formula	space group	theory	remark	alloy formation enthalpy from the C2/m parent compounds Ca2Hf3O8 and Sr2Hf3O8 [meV atom⁻¹]
SrCaHf3O8	Cm	DFT-HSE06	doubtful: it includes the strain energy of another functional's geometry	4.342